BaTiO3 perovskite, 2 Ba replaced by K and 2 Ti replaced by Ta, 8 formula units, one SQS realization, zero-stress geometry, s.g. Cm by r2SCAN+rVV10 (remark: not checked against measurements) => ECN of Ba 11.8, largest deviation of Ba from its ideal lattice site 0.12 Å, average length of the bonds to titanium 1.943 Å, minimum bond length around Ti 1.819 Å, ECN of Ti 5, largest deviation of Ti from its ideal lattice site 0.23 Å